Simulation summary

MnCoNiGe [F-43m, no. 216] by r2SCAN meta-GGA -> E$_f$ -0.29 eV atom⁻¹
BaGeTeO$_6$ [P312, no. 149] by r2SCAN meta-GGA -> cell volume per atom 14.7 Å³ per atom